Computed values

DFT (r2SCAN) run on WRu3Ga2 (P4/nmm) finished: density-of-states ratio g(E_F)/⟨g(E)⟩ (average taken on the emptier side) = 0.54, average density of states on the emptier side = 0.34 per eV per atom